crystal & space group & theory & limiting solar efficiency of a film 50 nm thick [%] \\
\hline
KPd2Se3 & R-3m & r2SCAN with independent particles and HSE06's gap & 22.4 \\
SbSeBr & Pnma & r2SCAN with independent particles and HSE06's gap & 8.6 \\
KNaAu2H6 & P4/nmm & r2SCAN with independent particles and HSE06's gap & 24.6 \\